r²SCAN run on arsenopyrite-type RuSbTe, (0 1 0)-oriented surface, top layer SbTe, then 2 Ru finished: surface formation energy = 1.01 J/m²
r²SCAN run on Ca2AgSi3 [Fmmm], (0 1 0)-oriented surface, top layer half a layer of Ca, then AgSi3 finished: surface formation energy = 1.13 J/m²
r2SCAN+rVV10 run on BaSn2S5 [Pccn], (0 1 1)-oriented surface, top layer S, then S and S finished: surface formation energy = 0.49 J/m²
r2SCAN+rVV10 run on K6MnS4 [P63mc], (11-20)-oriented surface, top layer K, then KS finished: surface formation energy = 0.40 J/m²
r²SCAN run on La3InO6 [Cmc21], (010) surface, ending in 2 O over O and 3 La finished: surface formation energy = 1.38 J/m²
r²SCAN run on Zr4NbC5 [I4/mmm], (1 0 1)-oriented surface, top layer half a layer of C, then Zr, C, Zr, C and Nb finished: surface formation energy = 3.44 J/m²
r²SCAN run on La9In3C2 [P-3m1], (10-10)-oriented surface, top layer half a layer of LaIn, then 2 La finished: surface formation energy = 0.83 J/m²
r2SCAN+rVV10 run on Ca2GaGeP [P21/m], (0 0 1)-oriented surface, top layer Ca, then Ge finished: surface formation energy = 0.78 J/m²
r²SCAN run on BaVO3 [Pm-3m], (1 1 0)-oriented surface, top layer half a layer of O, then BaVO finished: surface formation energy = 0.92 J/m²
r2SCAN+rVV10 run on Ba3Al2S6 [C2/c], (11-1) surface, ending in BaS over S finished: surface formation energy = 0.50 J/m²
r²SCAN run on Co2Ga2Ge [P-3m1], (01-11) surface, ending in Ga over Co finished: surface formation energy = 1.39 J/m²
r²SCAN run on SrCaCu(PO4)2 [P-1], (0 0 1)-oriented surface, top layer Sr, then 2 O finished: surface formation energy = 0.70 J/m²